Simulation summary

When La$_{3}$CuO$_{5}$ (Pnma) is calculated with DFT (r2SCAN), the magnetic moment per atom is 0.00 μ_B/atom. When Cu$_{5}$GaO$_{4}$ (P2$_{1}$/m) is calculated with DFT (r2SCAN), the magnetic moment per atom is 0.00 μ_B/atom. We ran DFT (r2SCAN) on Mg$_{2}$Zn$_{2}$SiN$_{4}$ (Cmcm) and found that its magnetic moment per atom is 0.00 μ_B/atom. When Zr2GaMn2YN6 (No. 8) is calculated with hybrid DFT (HSE06), the magnetic moment per atom is 0.00 μ_B/atom.